First-principles data

Crystal  Symmetry  System  Theory  Remark  Result
β-Si$_{3}$N$_{4}$(0001) at surface densities of 6.0 F nm⁻² and 6.0 NH nm⁻²  -  etch step (*N)SiF3 + HF(g) + H2O(g) → *NH + H2O(g) + SiF4(g) (HF breaking the last Si-N back bond, with H2O as the proton's relay; once the site has reacted with 2 HF), 1.50 nm² cell  rev-vdW-DF2//r2SCAN+rVV10  r2SCAN+rVV10 missed its lab check on barriers  reaction barrier measured from the adsorbed initial state 1.15 eV; barrier height relative to the separated reactants 0.17 eV; E(TS) − E(adsorbed products) 1.63 eV
a-In-Ga-O (cation ratio In:Ga = 2:1)  -  Ga atom (bonded to 6 O; 3.80 Å from the defect) at an O vacancy (charge 0; the missing O was bonded to 4 In; nearest metals In at 1.6 Å, In at 2.2 Å, In at 2.2 Å, In at 2.6 Å and In at 3.6 Å)  LAK on r2SCAN geometries  such values missed their lab check; a learned potential made the glass  gallium-71 quadrupolar coupling C_Q -15.9 MHz
O in an interstitial site at the commensurate MoSi$_{2}$(110)/TiN(111) interface, MoSi$_{2}$ in its tetragonal form and TiN with N termination  -  one solute atom per 0.71 nm², matched at 4:9 surface cells, rotated by 0.1°, TiN strained by 0.9% and 0.6%  DFT (r2SCAN)  not checked against measurements; an idealized interface, with no sites tried inside the TiN; the fracture surfaces are metastable  E$_{seg}$^FS, interstitial solute from bulk MoSi$_{2}$ to the MoSi$_{2}$ fracture surface (negative = bound) -5.59 eV
orthorhombic TiSi$_{2}$  #63  vacancy-mediated migration of iridium, on Si's site, paired with a vacancy of Si, axes a < c < b  optB86b-vdW on r2SCAN geometries  the same calculation in r2SCAN missed its lab check  diffusion activation energy at constant vacancy concentration 1.28 eV
NH$_{2}$/OH/NH-terminated a-Si$_{2}$N$_{2}$O (1.7, 3.4 and 3.4 groups/nm², respectively)  -  etch step (*NH)(*O)SiF2 + HCl(g) → (*O)SiClF2···*NH2 (HCl adding across the Si-N back bond; once the site has reacted with 1 HF), at the Si that starts bonded to F at 1.58, F at 1.60, O at 1.62 and N at 1.68 Å, 1.18 nm² cell  r2SCAN+rVV10  a proton is already shared or passed in the adsorbed state; one patch of a glass that a learned potential made; one site of one small amorphous model; other bonds change too; the saddle covers only a later part of the step; the surface is metastable, as it has a lower form  barrier ZPE correction (referenced to the adsorbed initial state) 0.04 eV
clean Mo(110) surface  -  band of the rock of CH3 bonded to C (mixed with the twist of CH2 bonded to C and Zn; the highest in wavenumber of 5 such; one mode per cell) at the reacting site after the step ZnEt2 → ZnEt* + Et*, 1.1 nm² cell  r2SCAN+rVV10  such values missed their lab check in r2SCAN+rVV10; the product may have lower forms  harmonic frequency 1235 1/cm; harmonic wavenumber ν̃ of the deuterated analogue (D instead of H) 970 1/cm
monoclinic HfO$_{2}$  -  O$_\text{i}$–Sn$_\text{Hf}$ complex, charge +1, spin 1/2, about C1 symmetry, nucleus: Sn with 7 O at 2.03 to 2.40 Å, part of the defect, 2.84 Å from the atom with the most spin  r2SCAN on HSE06 geometries  the isotropic part lacks core polarization  isotropic ¹¹⁹Sn hyperfine coupling constant A$_{iso}$ -20.4 MHz; A$_{dip}$(¹¹⁹Sn) (A∥ = A$_{iso}$ + 2A_dip) -6.72 MHz
cubic Y2O3  Ia-3  Ti on Y's site, charge +2, spin 1/2, on the Y site with 6 O at a mean 2.28 Å, about C1 symmetry, nucleus: O with 4 Y at 2.21 to 2.38 Å, 2.75 Å from the atom with the most spin  r2SCAN on HSE06 geometries  the sign means little, as η is near 1  oxygen-17 quadrupole coupling constant (QCC) -1.71 MHz
Ga vacancy near the interface of coherently strained Al$_{0.25}$Ga$_{0.75}$N on GaN(0001)  -  6.1 Å into the Al0.25Ga0.75N from interface 2, the N face, (000-1), of GaN against Al0.25Ga0.75N, at a site bonded to 4 N  DFT (r2SCAN)  one site in one model; shallow levels aren't counted  energetically favoured charge state with E$_{F}$ at the top of the GaN valence band 0.00 e; q (E$_{F}$ at GaN CBM) -3 e
In$_{2}$O$_{3}$ (amorphous)  -  In atom (with a share of the trapped electrons; neighbours O at 2.22, 2.23, 2.23 and 2.33 Å; nearest metal In at 3.33 Å; 3.0 Å from the defect) at interstitial H (charge -1; as a hydroxyl; nearest metals In at 2.5 Å, In at 2.6 Å, In at 2.8 Å, In at 2.9 Å and In at 3.0 Å)  DFT (r2SCAN)  such values missed their lab check, which had only other elements; a learned potential made the glass; it may ionize in a larger cell; metals trap two of the electrons, and in HSE06 such forms are almost never as stable as charge +1; includes a lasting rearrangement of the glass  nuclear quadrupole interaction constant C_Q(¹¹⁵In) 155 MHz; asymmetry parameter η of the electric field gradient tensor 0.38
monoclinic InGaZnO$_{4}$  #10  F$_\text{i}$–W$_\text{In}$ complex, with its cations ordered, on the In site with 6 O neighbours at a mean 2.19 Å, net spin 0 μB at charge +2 and 1 μB at charge +1, in a metastable form at charge +1  DD-r2SCAN  from an extrapolated curve; such barriers missed their lab check, and real ones can be far lower  classical activation energy for electron capture at charge +2, from the CC diagram 0.00 eV
polar Pca2₁ Hf$_{0.5}$Zr$_{0.5}$O$_{2}$ containing Er on 6.25% of cation sites together with compensating O-site vacancies on 1.56% of O sites  -  clamped to the polar phase's (111) plane at +2% biaxial strain, in its own lowest orientation, one quasi-random Hf15Zr15Er2O63 cell  DFT-PBEsol  not checked against measurements  energy difference from the polar Pca2_1 film, E − E$_{film}$(Pca2_1) 0.0 meV per formula unit
α-cristobalite SiO$_{2}$(101) surface with a single-silanol density of 4.9 nm⁻²  -  reaction O-V(NMe2)3* → O-V(NMe2)(NMeCH2)* + HNMe2 (hydrogen transfer between ligands; following O-H* + V(NMe2)4 → O-V(NMe2)3* + HNMe2; the grafted V is bonded to one O of the surface), 1.63 nm² cell  HSE06-D3(BJ)//r2SCAN+rVV10  not checked against measurements; the reference surface isn't in its lowest form  energy cost of desorbing the gaseous product from the surface 0.92 eV
a-Ga-Zn-O (cation ratio Ga:Zn = 5:1)  -  Ga atom (bonded to 4 O at 1.77 to 1.88 Å), defect-free, quenched sample 3  LAK on r2SCAN geometries  such values missed their lab check; a learned potential made the glass  gallium-71 quadrupolar coupling C_Q -25.1 MHz
gaseous ZnO  -  name: zinc monoxide  binary-encounter-Bethe (BEB) theory on G0W0 levels//ωB97X-D3(BJ)  not checked against measurements; spin-contaminated  Maxwellian EII rate coefficient at kT_e = 2 eV 1.8e-16 m³/s; Maxwellian EII rate coefficient at kT_e = 3 eV 1.3e-15 m³/s; Maxwellian EII rate coefficient at kT_e = 5 eV 7.2e-15 m³/s; Maxwellian EII rate coefficient at kT_e = 10 eV 3.4e-14 m³/s
reaction Rh(hfac)(CO)2(g) + 1/4 CH3OH(g) → Rh(s) + Hhfac(g) + 9/4 CO(g)  -  Hhfac: hexafluoroacetylacetone (enol), hfac: hexafluoroacetylacetonate  ωB97M(2) with measured sublimation enthalpies  the same calculation in ωB97M-V missed its lab check  ΔH$_{rxn}$(298 K) 0.94 eV